Calculated properties

subsurface interstitial N beneath the Mo/Si-terminated tetragonal MoSi2(110) surface (least strongly bound atom of the N adlayer (5.6 nm⁻², 3 per cell), lowest-energy site at a depth of up to 2.15 Å, other adatoms remaining on the surface) was studied in rev-vdW-DF2 (remark: metastable, as a structure with another adatom moved lies lower), where its N z-coordinate relative to the top atoms of the clean slab (positive towards vacuum) equals -0.08 Å, its closest nitrogen–silicon contact distance equals 1.79 Å, its closest nitrogen–molybdenum contact distance equals 2.18 Å, its nearest-neighbor N–N distance between this atom and the rest of the layer equals 2.61 Å and its Bader charge of the nitrogen atom equals -1.89 e.